Calculated properties

| Crystal | Space group | System | Functional | Result |
|---|---|---|---|---|
| Mg5In | P-62m | neutral Mg vacancy (next to 2 In and 10 Mg), 36-atom cell, Mg-rich | PBEsol | formation enthalpy 0.72 eV |
| AlPO4 | I-4 | - | PBEsol | conduction-band effective mass 0.55 m₀ |